{"compound": "α-ruthenium tetraphosphide (010)", "space_group": "No. 14", "system": "7.0-Å-thick slab", "measured": "bulk RuP4 (r, CdP4 type, P21/c): band gap = 0.38 eV (powder, 300 to 500 K, thermal gap, twice the resistivity activation energy, resistivity vs temperature)", "method": "GW (G0W0 from r²SCAN)", "remark": "doubtful", "theoretical band gap [eV]": 0.69}
{"compound": "tetragonal In2GaTe2Se (100)", "space_group": "No. 107", "system": "8.4-Å-thick slab", "method": "DFT (PBEsol)", "surface energy [J/m2]": 0.27}
{"compound": "ZrPdAg", "space_group": "I4mm", "system": "(110) surface, 9.8 Å film", "method": "DFT (r2SCAN)", "surface energy [J/m2]": 1.48}
{"compound": "hexagonal K2Mo3As3", "space_group": "No. 187", "method": "r²SCAN+SOC", "density of states within about 0.4 eV of the Fermi level [states/eV per atom]": 0.485}